CH3CCHCCH2* → CH2CCHCCH2* + H* on Al-terminated RuAl(100) with 7.4 Al/nm² preadsorbed, lateral cell area: 1.07 nm²
functional: r2SCAN+rVV10//rev-vdW-DF2
remark: the same calculation in rev-vdW-DF2 missed its lab check on clean surfaces' barriers
activation energy from the adsorbed reactant: 1.16 eV
Ea,rev (from separately adsorbed products): 1.43 eV
ΔETS relative to the clean surface (gas-phase reference for both): -0.93 eV

the reaction Ru(Me-amd)2(CO)2* → Ru(Me-amd)(CO)2* + Me-amd* on Ru(0001) precovered with 15.7 Zn per nm², 1.59 nm² cell, Me-amd: N,N'-dimethylacetamidinate
functional: rev-vdW-DF2
remark: this method missed its lab check on clean surfaces' barriers; DFT didn't follow the whole path
activation energy from the adsorbed reactant: 0.55 eV
apparent activation energy relative to the gas-phase reactant: -0.03 eV

RhF6* → RhF5* + F* on Rh(111) precovered with 9.9 H/nm², lateral cell area: 1.01 nm²
functional: optB88-vdW//rev-vdW-DF2
remark: the same calculation in rev-vdW-DF2 missed its lab check on clean surfaces' barriers
activation energy from the adsorbed reactant: 0.65 eV

reaction MoH2Cp2* → MoH2(Cp)* + (Cp)* on Mo/Si-terminated tetragonal MoSi2(110)
functional: RPBE//rev-vdW-DF2
activation energy from the adsorbed reactant: 0.21 eV
apparent activation energy relative to the gas-phase reactant: -0.58 eV

breakdown of CHCHC already adsorbed on iridium (100) into CHC* and CH*
functional: r2SCAN+rVV10//rev-vdW-DF2
remark: the same calculation in rev-vdW-DF2 missed its lab check
activation energy from the adsorbed reactant: 0.97 eV

the reaction CH3CH2CH2CH* → CH3CH2CH2C* + H* on Al/Cu-terminated θ-CuAl2(101)
functional: RPBE//rev-vdW-DF2
activation energy from the adsorbed reactant: 1.22 eV

the reaction Hf(CH3)2* → Hf(CH3)* + CH3* on Hf/N-terminated HfN(100)
functional: RPBE//rev-vdW-DF2
activation energy from the adsorbed reactant: 1.32 eV

the reaction CHOH* → HCO* + H* on Al-terminated NiAl(100)
functional: optB88-vdW//rev-vdW-DF2
remark: the same calculation in rev-vdW-DF2 missed its lab check
activation energy from the adsorbed reactant: 0.44 eV

reaction RhCl(CO)2* → RhCl(CO)* + CO* on the Al/Rh termination of RhAl(110) precovered by CH3 at 5.9 per nm², lateral cell area: 1.01 nm²
functional: RPBE//rev-vdW-DF2
remark: it may split as it lands
activation energy from the adsorbed reactant: 0.37 eV

the reaction AlH2(hfac)* → AlH(hfac)* + H* on Cu(111), hfac: hexafluoroacetylacetonate
functional: RPBE//rev-vdW-DF2
remark: a bond is so stretched that an adsorbate may be little more than its pieces; the saddle is mainly another motion than the bond's breaking; the top lies below the separated reactants or products
activation energy from the adsorbed reactant: -0.01 eV

the reaction C2H6* → C2H5* + H* on Si-terminated Mo5Si3(110)
functional: rev-vdW-DF2
remark: this method missed its lab check; the barrier may be too low, as DFT didn't follow the whole path
activation energy from the adsorbed reactant: 0.99 eV
apparent activation energy relative to the gas-phase reactant: 0.75 eV

reaction AlCpI* → Al(Cp)* + I* on Al-terminated Ni2Al3(10-11)
functional: r2SCAN+rVV10//rev-vdW-DF2
remark: the same calculation in rev-vdW-DF2 missed its lab check
activation energy from the adsorbed reactant: 0.10 eV

the reaction AlI* → Al* + I* on Al-terminated D023-ZrAl3(110)
functional: optB88-vdW//rev-vdW-DF2
remark: the same calculation in rev-vdW-DF2 missed its lab check
activation energy from the adsorbed reactant: 0.19 eV
apparent activation energy relative to the gas-phase reactant: -1.75 eV

SiClN(C(CH3)(NCH3))(CH3)* → SiN(C(CH3)(NCH3))(CH3)* + Cl* on the Co/Si-terminated CoSi2(110) surface
functional: r2SCAN+rVV10//rev-vdW-DF2
remark: the same calculation in rev-vdW-DF2 missed its lab check; the saddle is mainly another motion than the bond's breaking
activation energy from the adsorbed reactant: 1.04 eV

Si3H8* scission to SiH3SiHSiH3* + H* on Si-terminated PtSi (011) (axis convention b < a < c) precovered by 6.3 Cl nm⁻², lateral cell area: 1.58 nm²
functional: r2SCAN+rVV10//rev-vdW-DF2
remark: the same calculation in rev-vdW-DF2 missed its lab check on clean surfaces' barriers; the surface itself rearranges
activation energy from the adsorbed reactant: 0.76 eV
Ea,rev (from separately adsorbed products): 0.66 eV
apparent activation energy relative to the gas-phase reactant: 0.40 eV

reaction TiCpCl3* → TiCl3* + (Cp)* on Al-terminated Al3Ti(110) precovered with 17.1 Al per nm², lateral cell area: 1.4 nm²
functional: r2SCAN+rVV10//rev-vdW-DF2
remark: the same calculation in rev-vdW-DF2 missed its lab check on clean surfaces' barriers; the barrier may be too high, as the path starts above the reactants' lowest state; DFT didn't follow the whole path
activation energy from the adsorbed reactant: 1.59 eV
apparent activation energy relative to the gas-phase reactant: 0.72 eV

elementary step H2* → 2 H* on the Si-terminated (112) surface of tetragonal WSi2 bearing 8.0 preadsorbed Cl per nm², lateral cell area: 1.24 nm²
functional: r2SCAN+rVV10//rev-vdW-DF2
remark: the same calculation in rev-vdW-DF2 missed its lab check on clean surfaces' barriers; the surface itself rearranges; the layer has a lower arrangement that the search missed; may include a further rebuilding of the surface; the saddle is mainly another motion than the bond's breaking
activation energy from the adsorbed reactant: 0.63 eV

the reaction Al(dmap)Cl2* → Al(dmap)Cl* + Cl* on Al/Cu-terminated η2-CuAl(001) (axes b < c < a), dmap: 1-dimethylamino-2-propoxide
functional: r2SCAN+rVV10//rev-vdW-DF2
remark: the same calculation in rev-vdW-DF2 missed its lab check
activation energy from the adsorbed reactant: 0.20 eV
apparent activation energy relative to the gas-phase reactant: -2.02 eV

(CH3)2NNH2* → N(CH3)2* + NH2* on CH2CHCHCH2-precovered Mo(110) (1.8 CH2CHCHCH2/nm²), lateral cell area: 1.12 nm²
functional: rev-vdW-DF2
remark: this method missed its lab check on clean surfaces' barriers; the layer has a lower arrangement that the search missed
activation energy from the adsorbed reactant: 0.18 eV
ΔETS relative to the clean surface (gas-phase reference for both): 0.24 eV

reaction TiCpCl3* → TiCl3* + (Cp)* on Al-terminated γ-TiAl(110) precovered with 19.0 Ti per nm², lateral cell area: 1.37 nm²
functional: optB88-vdW//rev-vdW-DF2
remark: the same calculation in rev-vdW-DF2 missed its lab check on clean surfaces' barriers; the surface itself rearranges; the layer rearranges into a lower form than its reference; an adsorbed state may be short-lived; it may split as it lands; the barrier may be far too high, as the path may not begin at the reactant's lowest pose; the path may rise further; only an estimate, as no saddle converged
activation energy from the adsorbed reactant: 0.75 eV

decomposition of surface-bound HCOO to surface-bound HCO and oxygen adatom on Pt(111)
functional: optB88-vdW//rev-vdW-DF2
remark: the same calculation in rev-vdW-DF2 missed its lab check
activation energy from the adsorbed reactant: 1.59 eV

Cl loss from Ti(CH3)Cl3* to form Ti(CH3)Cl2* and Cl* on the Si-terminated (111) facet of C54-type TiSi2 already bearing 17.6 Ti adatoms per nm², lateral cell area: 1.36 nm²
functional: RPBE//rev-vdW-DF2
remark: the program warned about an electronic state; it may split as it lands
activation energy from the adsorbed reactant: 0.06 eV

the reaction SiBr2Cl2* → SiBrCl2* + Br* on Si-terminated HfSi(210) (axes b < c < a)
functional: rev-vdW-DF2
remark: this method missed its lab check
activation energy from the adsorbed reactant: 0.17 eV
apparent activation energy relative to the gas-phase reactant: -0.67 eV

reaction Sc(Me-amd)Cp2* → Sc(cyclo[CCHCHCHCH])(Me-amd)(Cp)* + H* on Al/Sc-terminated Al3Sc(111) precovered with 6.9 CH3 per nm², 2.03 nm² cell, Me-amd: N,N'-dimethylacetamidinate
functional: rev-vdW-DF2
remark: this method missed its lab check on clean surfaces' barriers
activation energy from the adsorbed reactant: 1.96 eV
apparent activation energy relative to the gas-phase reactant: 1.28 eV